DFT results

Crystal; Symmetry; Case; Functional; Remark; Formation energy [eV]
Cd5PbS6; Pm, no. 6; neutral V_Cd (site 3 of 5), 24-atom cell, from the pure elements; GGA-PBEsol; -; 3.1
AuNi2Sc; P4/mmm, no. 123; neutral Sc_Ni, 32-atom cell, from the pure elements; r²SCAN; -; 1.1
AgNi2PdSc4; R-3m, no. 166; neutral V_Ni, 32-atom cell, from the pure elements; r²SCAN; -; 1.3
InNOZn; Pca2_1, no. 29; neutral V_In, 32-atom cell, from the pure elements; SevenNet-l3i5 (machine-learned potential); -; 5.9
Sr2Au6Ge3; P31m; neutral Sr vacancy, 33-atom cell, from the pure elements; PET-OMAD-S (machine-learned potential); -; 3.4
AgAl3Ni; R3m, no. 160; neutral Ni_Al (next to 3 Ni), 35-atom cell, from the pure elements; r2SCAN+rVV10; -; -0.1
Ca2AgAl7; P4mm; neutral Al vacancy (site 4 of 5), 40-atom cell, from the pure elements; SevenNet-l3i5 (machine-learned potential); -; 1.0
AlSn3Zr5; P6_3/mcm, no. 193; neutral Sn_i, 36-atom cell, from the pure elements; HSE06; doubtful: it includes the strain energy of another functional's geometry; 3.6
Ta3Nb3AsP5; P1; neutral Nb-on-P antisite (site 2 of 5), 48-atom cell, from the pure elements; GGA-PBEsol; -; 4.8
Al2SrTe4; I422, no. 97; neutral V_Sr, 28-atom cell, from the pure elements; MACE-MPA-0 (machine-learned potential); -; 4.2
HO2RbS; C2/m, no. 12; neutral V_Rb (10-fold site), 40-atom cell, from the pure elements; LDA; doubtful: it includes the strain energy of another functional's geometry; 5.2
Pd5Sn7; I4mm, no. 107; neutral V_Pd (5-fold site), 36-atom cell, Sn-rich; MACE-MPA-0 (machine-learned potential); -; 0.1